Calculated properties

monoclinic sodium titanium tantalum nitride NaTi$_2$Ta$_2$N$_5$ (No. 12), (010) facet by r²SCAN → surface energy 1.1 J/m2
B2 CuZn, (210) facet by r²SCAN → surface energy 1.5 J/m2
rhombohedral potassium erbium sulfide KErS$_2$ (No. 166), (10$\bar{1}$7) facet by r²SCAN → surface energy 0.5 J/m2
hexagonal tantalum manganese germanide TaMnGe (No. 189), (10$\bar{1}$1) facet by r²SCAN → surface energy 2.2 J/m2